DFT results

Q: What does r²SCAN+rVV10 give for monoclinic (P21/c) ZrO2 with Sc on 3.12% of the cation sites and H on 1.56% of the anion sites (stress-free, one quasi-random Zr31ScO63H cell)?
A: The mass density ρ is 5.752 g cm⁻³ and the effective polar phonon frequency is 355 cm^-1.

Task: estimate the PBE0-D3(BJ)/SMD//B3LYP-D4 result for the aqueous cleavage of the Si-O bond of Si(OH)3-OB(OH)3⁻ (a cluster model of borosilicate glass) by HF with H3PO4 (3 more waters included explicitly, 1 mol dm⁻³ etchant with its components already associated, proceeds associatively) (remark: this method missed its lab check; the change with temperature is unreliable).
Answer: log10(k_Eyring/s⁻¹) per bond at 80 °C with 1 mol/L pre-associated etchant 3.5 and log10(k_Eyring/s⁻¹) per bond at 160 °C with 1 mol/L pre-associated etchant 5.1

Q: What does r2SCAN meta-GGA give for a pair made of a F-for-N substitution and a Fe-for-Ga substitution (FN–FeGa) in wurtzite gallium nitride (P6_3mc, hexagonal) (most stable configuration of each charge state) (remark: not checked against measurements)?
A: The lowest principal value of the elastic dipole tensor for q = +1, E_F = E_VBM (positive = expansive) is 6.5 eV, the intermediate principal component of the defect elastic dipole in charge state +1, Fermi energy at the valence-band maximum, positive for a defect that expands the host is 10.0 eV and the largest principal value of the elastic dipole tensor in charge state +1 with the Fermi level at the VBM (positive for lattice expansion) is 11.5 eV.

Q: What does r²SCAN+rVV10 give for a single Ni adatom on Ir(100) (remark: this method missed its lab check on barriers; functionals disagree on its spin)?
A: The E_a for hopping along the fast-diffusion direction is 0.931 eV and the E_exch, barrier for swapping with a top-layer atom is 1.350 eV.